HSE06 gives O vacancy in the vicinity of the a-SiO2/a-La2O3 interface (2.9 Å deep in the a-La2O3 layer measured from interface 2, bonded to 4 La) (remark: one site in one model; the glass itself may hold the carrier; includes a wider rearrangement of the stack; the carrier is trapped on other atoms nearby; not converged with the cell's size; a lower structure may be missing; this method missed its lab check) a Fermi level above the amorphous La2O3 VBM at which charge states +2 and +1 have equal formation energy of 3.85 eV, a trap depth below the conduction band of amorphous La2O3, +2/+1 transition of 0.87 eV, a Fermi level above the amorphous SiO2 VBM at which charge states +2 and +1 have equal formation energy of 5.96 eV and a trap depth below the conduction band of amorphous SiO2, +2/+1 transition of 1.51 eV.